Calculated properties

Calculations on monoclinic Bi6ZrO16P2 (C2) with r²SCAN yield an elastic constant (C11) of 87.9 GPa, an elastic constant (C12) of 27.7 GPa, an elastic constant (C13) of 47.0 GPa, an elastic constant (C22) of 157 GPa, an elastic constant (C23) of 32.1 GPa and an elastic constant (C33) of 131 GPa. Calculations on rhombohedral Al6Ag (R-3) with r²SCAN yield a states at the Fermi level per eV per atom of its element (Ag 4d) of 0.090 and a states at the Fermi level per eV per atom of its element (Al 3p) of 0.24.